Compound, Space group, Case, experimental value, Method, Remark, Result
PbB2GeO6, R-3, -, -, GGA-PBEsol, -, lattice parameter a 4.806 angstrom; lattice constant c 16.55 angstrom
β-silicon nitride, P63/m, "O dopant on a N site (site 1 of 2), 1 in 16", -, GGA-PBEsol, doubtful, lattice parameter a 7.620 angstrom; lattice constant c 2.942 angstrom
HfZr3Si4S4, I4mm, "Cl dopant on a S site (next to 5 Zr), 1 in 8", -, r2SCAN meta-GGA, -, lattice parameter a 5.020 angstrom; lattice constant c 16.23 angstrom; average distance from the impurity site to the 5 nearest atoms 2.763 angstrom; relative change in mean atomic volume 0.440 %
zirconium niobium carbide Zr3NbC4, R-3m, -, -, GGA-PBE, -, lattice parameter a 3.286 angstrom; lattice constant c 32.25 angstrom; density 6.849 g/cm^3; mean nearest-neighbor separation 2.312 angstrom; shortest interatomic distance 2.275 angstrom
Heusler VFe2Al, -, "Mn dopant on a Fe site, 1 in 16", -, GGA-PBEsol, -, lattice parameter a 5.645 angstrom; average distance from the impurity site to the 8 nearest atoms 2.441 angstrom; relative change in mean atomic volume 0.274 %
In3As2Sb, I-4m2, "Se dopant on a Sb site, 1 in 5", -, r2SCAN meta-GGA, -, lattice parameter a 4.412 angstrom; lattice constant c 18.87 angstrom; average distance from the impurity site to the 4 nearest atoms 2.767 angstrom; relative change in mean atomic volume -0.440 %
titanium diselenide, -, "two-dimensional (2D) nanosheet, under +3% of biaxial strain in its plane", -, GGA-PBEsol, -, lattice parameter a 3.564 angstrom; thickness d from the bottommost to the topmost atom 3.015 angstrom
ordered Mg0.25Zn0.75O, P3m1, -, -, GGA-PBE, -, lattice parameter a 3.293 angstrom; lattice constant c 10.52 angstrom; density 4.782 g/cm^3; mean nearest-neighbor separation 1.999 angstrom; shortest interatomic distance 1.985 angstrom
cadmium, Fm-3m, -, "Cd (distorted hexagonal, P63/mmc): density = 8.65 g/cm³", GGA-PBEsol, -, lattice parameter a 4.361 angstrom; density 9.005 g/cm^3; mean nearest-neighbor separation 3.083 angstrom; shortest interatomic distance 3.083 angstrom
ordered Sb2Se1.5Te1.5, C2/m, "Cl dopant on a Se site (6-fold site), 8.33% Cl", -, r2SCAN+rVV10, -, lattice parameter a 20.18 angstrom; lattice parameter b 4.170 angstrom; lattice constant c 7.269 angstrom; average distance from the impurity site to the 6 nearest atoms 3.151 angstrom; relative change in mean atomic volume 1.177 %
SnGeSe2, P21/m, -, -, rVV10, -, lattice parameter a 4.538 angstrom; lattice parameter b 4.102 angstrom; lattice constant c 11.64 angstrom; density 5.355 g/cm^3; mean nearest-neighbor separation 2.684 angstrom; conventional-cell β 90.78 °
Ga4Al2As5N, Pm, "Sn dopant on a Ga site (site 2 of 4), 1 in 8", -, r2SCAN meta-GGA, -, lattice parameter a 6.738 angstrom; lattice parameter b 3.903 angstrom; lattice constant c 9.509 angstrom; average distance from the impurity site to the 4 nearest atoms 2.564 angstrom; relative change in mean atomic volume 2.623 %